Calculated properties

## K2CuCoH6 (No. 164)
SevenNet-l3i5 (machine-learned potential) results
remark: without LO-TO splitting
highest zone-center phonon: 1480 cm⁻¹

## Ba2RhPdGa (P4/nmm)
GGA-PBEsol results
remark: without LO-TO splitting
highest zone-center phonon: 237 cm⁻¹

## Sc6GeSe2S3 (No. 12)
PET-OMat-S (machine-learned potential) results
remark: without LO-TO splitting
highest zone-center phonon: 306 cm⁻¹

## ScWN3 (P21/m)
GGA-PBEsol results
remark: without LO-TO splitting
highest zone-center phonon: 965 cm⁻¹